First-principles data

## Hg3 Pb4 (I$\bar{4}$3d)
a learned potential, quasi-harmonic to first order, on a structure that the potential relaxed and DFT didn't results
direction-averaged linear CTE at 300 K (MLIP): 24.6 ppm/°C
Grüneisen parameter γ at 300 K (MLIP): 2.31
constant-volume temperature derivative of pressure at 300 K from a machine-learned force field: 3.44 MPa/K
α$_a$(300 K) from a machine-learned interatomic potential: 24.6 ppm/°C
α$_b$ (300 K, MLIP): 24.6 ppm/°C
thermal expansion coefficient along the c axis at 300 K from a machine-learned potential: 24.6 ppm/°C